Calculated properties

crystal; symmetry; system; method; remark; result
niobium (Nb); Im-3m; C atoms randomly occupying interstitial sites, concentration of 6.0 per 100 host sites; DFT-PBEsol; -; "root-mean-square displacement of the atoms from their lattice sites 0.18 Å; largest principal strain against the perfect crystal at equal volume (in any cell, uncertain by up to 2 points) 1.9 %; mean number of Nb neighbors of an interstitial 6"
aluminum (Al); Fm-3m; randomly distributed substitutional Ar on Al sites, concentration of 2.9 per 100 host sites; DFT-PBEsol; many defects may have changed form on relaxing; "root-mean-square displacement of the atoms from their lattice sites 0.14 Å; largest principal strain against the perfect crystal at equal volume (in any cell, uncertain by up to 2 points) 1.2 %"